a free-standing (110) film of 8 cation layers cut from monoclinic (P21/c) HfO2, with 3 HCl taken up on each face per 38 Å² cell by r2SCAN+rVV10 (remark: not checked against measurements; sensitive to the arrangement of H) → absolute value of the vacuum-level discontinuity across the film 0.01 eV
a shorted capacitor of polar (Pca21) Hf0.5Zr0.5O2 (001) between O-ended RuO2(100) electrodes, 8 cation planes thick, ordered alloy, rutile RuO2 strained to fit the film, abrupt single-domain model, polarization counted from cubic fluorite, with 1/2 O added and 1/2 H added for each outermost cation at its top interface by RPBE on r2SCAN+rVV10 geometries (remark: not checked against measurements; sensitive to spin) → difference in average electron barrier height of the two interfaces (polarization up minus down) 0.71 eV
Ga vacancy near the interface of SiO2 on the polar faces of GaN, 3.3 Å into the GaN from interface 1 (Ga-face (0001) GaN against SiO2), site bonded to 4 N by HSE06 (remark: one site in one model; this method missed its lab check) → energy of the 0/-1 transition level relative to the valence-band edge of GaN 1.10 eV, trap level (0/-1) below EC of GaN 2.11 eV, 0/-1 CTL referenced to the VBM of amorphous SiO2 2.13 eV, (0/-1) charge transition level below the CBM of amorphous SiO2 5.35 eV
initially bare Mo(211), after adsorbing 8.3 S per nm², reaction S(g) → S(surface), 0.97 nm² cell by RPBE//r2SCAN+rVV10 (remark: r2SCAN+rVV10 missed its lab check; a rebuilt layer, which a real surface needn't reach; r2SCAN+rVV10's magnetism here may be an artefact) → mean ΔE_rxn from zero up to this coverage -5.14 eV